Calculated properties

formula	space group	case	functional	remark	⁹Be isotropic hyperfine interaction constant a [MHz]	dipolar hyperfine coupling constant T of ⁹Be (A∥ = a_iso + 2T) [MHz]	⁹Be quadrupole coupling constant [MHz]	atomic spin population (Voronoi partitioning) [electrons]
4H-carborundum	-	Be atom occupying a Si lattice site adjacent to an interstitial H atom, 4H polytype, charge 0, spin 1/2, on the quasi-cubic site of Si, about C1 symmetry, nucleus: Be with 1 H at 1.65 Å and 3 C at 1.74 to 1.93 Å, part of the defect, 1.93 Å from the atom with the most spin	PBEsol on HSE06 geometries	-	1.63	-0.98	1.96	0.032
β-Ga2O3	C2/m	Be on Ga's site next to Ti on Ga's site, charge +1, spin 1/2, on the Ga site with 4 O at a mean 1.84 Å and the Ga site with 6 O at a mean 2.00 Å, about Cs symmetry, nucleus: Be with 4 O at 1.59 to 1.92 Å, part of the defect, 1.92 Å from the atom with the most spin	r2SCAN on HSE06 geometries	-	3.02	-0.95	1.07	-0.009
wurtzite aluminium nitride	P63mc	Be atom occupying an Al lattice site adjacent to a Zn atom occupying an Al lattice site, charge -1, spin 1/2, about Cs symmetry, nucleus: Be with 4 N at 1.80 to 1.84 Å, part of the defect, 1.81 Å from the atom with the most spin	PBEsol on HSE06 geometries	-	2.79	-0.55	0.32	0.000
diamond (carbon)	-	Al at a substitutional site adjacent to Be at a substitutional site, charge 0, spin 1/2, about Cs symmetry, nucleus: Be with 6 C at 1.63 to 1.89 Å and 1 Al at 1.94 Å, part of the defect, 3.4 Å from the atom with the most spin	PBEsol on HSE06 geometries	-	0.62	-0.39	1.49	0.011
wurtzite gallium mononitride	-	B atom occupying a Ga lattice site adjacent to an interstitial Be atom, charge +1, spin 1/2, about Cs symmetry, nucleus: Be with 3 N at 1.62 to 1.80 Å, 1 B at 1.89 Å and 3 Ga at 2.38 to 2.54 Å, part of the defect, 1.89 Å from the atom with the most spin	r2SCAN on HSE06 geometries	this charge is never the stable one	0.56	-0.74	-1.20	0.022